Calculated properties

PBEsol predicts that the rubidium lanthanum sulfide RbLaS2 in R-3m (-0.8% uniaxial strain along [0001]) has a lowest optical-branch frequency at the BZ center (negative for an imaginary mode) of 70.62 cm^-1, an average high-frequency dielectric constant of 4.840, a zero-frequency electronic refractive index (directional average) of 2.200 and a birefringence (ne − no) of -0.277.
PBE predicts that the indium aluminum nitride InAlN2 in P3m1 (+2% uniaxial strain along [0001]) has a lowest optical-branch frequency at the BZ center (negative for an imaginary mode) of 143.3 cm^-1.
MACE-MPA-0 (machine-learned potential) predicts that In3P2Sb in Imm2 has a lowest optical-branch frequency at the BZ center (negative for an imaginary mode) of 53.01 cm^-1.
PET-OMat-S (machine-learned potential) predicts that PtPd5 intermetallic in Pmmm has a lowest optical-branch frequency at the BZ center (negative for an imaginary mode) of 52.56 cm^-1.
PBEsol gives the scandium titanium nitride ScTiN2 in P4/mmm (at 5 GPa) a lowest optical-branch frequency at the BZ center (negative for an imaginary mode) of 288.6 cm^-1.
PBEsol gives CdZnSe2 in R3m (+3% biaxial strain in the (0001) plane, other dimensions held) a lowest optical-branch frequency at the BZ center (negative for an imaginary mode) of 44.78 cm^-1.
LDA gives In2AlAs2Sb in Imm2 (+2% uniaxial strain along [001], other dimensions held) a lowest optical-branch frequency at the BZ center (negative for an imaginary mode) of 47.92 cm^-1.
MACE-MPA-0 (machine-learned potential) predicts that GaAl6As6Bi in R3m has a lowest optical-branch frequency at the BZ center (negative for an imaginary mode) of 30.15 cm^-1.